DFT results

Formula; Symmetry; System; Method; Remark; Result
monoclinic Sr2Ca3Zn2; No. 12; -; DFT-PBEsol; -; density of states N(E) averaged over approximately EF ± 0.2 eV 1.224 states/eV per atom
trigonal TaTi2O6; No. 162; -; DFT-PBEsol; -; "density of states N(E) averaged over approximately EF ± 0.2 eV 0.619 states/eV per atom; near-EF spin polarization 30.71 %; GH 109.5 GPa; VRH Young's modulus 285.9 GPa; C11 407.2 GPa; C12 176.4 GPa"
hexagonal Mg3PtAl3Ge2 (10-10); No. 189; 5.8-Å-thick slab; v2-sregTM; -; density of states N(E) averaged over approximately EF ± 0.2 eV 0.364 states/eV per atom
monoclinic In6PSb5 (100); No. 12; 12.9-Å-thick slab; DFT-PBEsol; -; density of states N(E) averaged over approximately EF ± 0.2 eV 0.533 states/eV per atom
Hf6GaSb2; P-62m; (10-10) surface, 6.5 Å film; DFT-HSE06; -; density of states N(E) averaged over approximately EF ± 0.2 eV 0.576 states/eV per atom
orthorhombic Ni5GeAs2 (001); No. 71; 16.8-Å-thick slab; DFT-r2SCAN; -; density of states N(E) averaged over approximately EF ± 0.2 eV 0.574 states/eV per atom
monoclinic NbCrTe5 (100); No. 11; 8.8-Å-thick slab; DFT-r2SCAN; -; "density of states N(E) averaged over approximately EF ± 0.2 eV 0.524 states/eV per atom; near-EF spin polarization 57.99 %; highest spin moment of any atom 2.912 μ_B"
tetragonal MgNiSi (100); No. 129; 3.8-Å-thick slab; DFT-HSE06; -; density of states N(E) averaged over approximately EF ± 0.2 eV 0.471 states/eV per atom
orthorhombic ZrPd2Si2 (010); No. 36; 11.2-Å-thick slab; DFT-HSE06; -; density of states N(E) averaged over approximately EF ± 0.2 eV 0.347 states/eV per atom
tetragonal YRh2Zn2; No. 127; -; DFT-PBEsol; -; "density of states N(E) averaged over approximately EF ± 0.2 eV 0.321 states/eV per atom; GH 59.09 GPa; VRH Young's modulus 156.2 GPa; C11 229.1 GPa; C12 132.5 GPa; C13 90.04 GPa"
tetragonal CaMnAsH (100); No. 129; 5.7-Å-thick slab; DFT-PBEsol; -; "density of states N(E) averaged over approximately EF ± 0.2 eV 0.406 states/eV per atom; near-EF spin polarization -31.48 %; highest spin moment of any atom 2.807 μ_B"
Zr2TaGe2; P4/mbm; (100) surface, 6.9 Å film; WC; -; density of states N(E) averaged over approximately EF ± 0.2 eV 1.069 states/eV per atom
orthorhombic Ti6O (010); No. 65; 12.2-Å-thick slab; WC; -; density of states N(E) averaged over approximately EF ± 0.2 eV 1.157 states/eV per atom
Pd3In2Sb; -; (110) film, about 12 Å thick (on the ordered crystal's own axes); optB88-vdW; -; density of states N(E) averaged over approximately EF ± 0.2 eV 0.476 states/eV per atom
hexagonal Ni2SnSb (11-20); No. 187; 9.8-Å-thick slab; HSE12s; -; density of states N(E) averaged over approximately EF ± 0.2 eV 0.476 states/eV per atom
WCo5; P-62m; (10-10) surface, 11.3 Å film; DFT-HSE06; doubtful: the cells may be in different spin or electronic states, so their differences needn't come from the stated change; "density of states N(E) averaged over approximately EF ± 0.2 eV 0.327 states/eV per atom; near-EF spin polarization 24.07 %; highest spin moment of any atom 2.006 μ_B"